First-principles data

1. monoclinic hafnium(IV) oxide [P2₁/c], point defect Coᵢ, charge +2, spin 1/2, about Ci symmetry, nucleus: Hf with 7 O at 2.02 to 2.27 Å, 4.69 Å from the atom with the most spin, mean of 2 alike: HSE (remark: hardly checked against measurements for such a metal; the isotropic part lacks core polarization) ¹⁷⁷Hf principal hyperfine coupling constant (smallest in magnitude) 2.35 MHz, hafnium-177 hyperfine interaction tensor eigenvalue with the middle absolute value 2.40 MHz, largest-magnitude principal value of the ¹⁷⁷Hf hyperfine tensor 3.68 MHz
2. HfZrO₄ (hafnium zirconate) [Pc], V_O-V_Zr associate, polar orthorhombic phase, Hf and Zr in alternate (001) planes, charge -1, spin 1/2, on the O site with 1 Hf and 2 Zr at a mean 2.11 Å, about C1 symmetry, nucleus: Hf with 7 O at 2.09 to 2.23 Å, 2.09 Å from the atom with the most spin: HSE (remark: this charge is never the stable one; the isotropic part lacks core polarization) ¹⁷⁷Hf principal hyperfine coupling constant (smallest in magnitude) -15.8 MHz, hafnium-177 hyperfine interaction tensor eigenvalue with the middle absolute value -17.0 MHz, largest-magnitude principal value of the ¹⁷⁷Hf hyperfine tensor -19.0 MHz